Calculated properties

## Si-I, complex of a germanium substitutional and sodium at an interstitial site, charge +1, atom: Na with 1 Ge at 2.51 Å and 9 Si at 2.51 to 2.79 Å, part of the defect
r2SCAN ΔSCF results
remark: such values missed their lab check, which had only other elements; one k-point can split like atoms by about 0.3 eV
Na 1s core-level binding energy shift relative to interstitial Na in charge state +1: 0.03 eV
Na 1s BE shift due to initial-state effects, relative to the Na_i defect at q = +1: 0.00 eV
final-state screening term in ΔEB(Na 1s) relative to Na_i(q = +1): 0.03 eV

## c-In2O3, sodium-for-indium substitution, charge 0, on the In site with 6 O at 2.13 to 2.23 Å, atom: Na with 6 O at 2.22 to 2.31 Å, part of the defect
HSE06 ΔSCF on r2SCAN geometries results
remark: such values missed their lab check, which had only other elements
Na 1s core-level shift with respect to Na_In in the -2 charge state: 0.67 eV

## wurtzite ZnO, complex of a sodium-for-zinc substitution and a silicon-for-zinc substitution, charge +1, atom: Na with 4 O at 2.16 to 2.26 Å, part of the defect
r2SCAN ΔSCF results
remark: such values missed their lab check, which had only other elements
Na 1s core-level shift with respect to Na_Zn in the -1 charge state: 1.06 eV
initial-state component of the Na 1s XPS chemical shift, referenced to sodium substituting for zinc in the -1 charge state: 1.02 eV
Na 1s XPS shift due to final-state effects (referenced to sodium substituting for zinc in the -1 charge state): 0.04 eV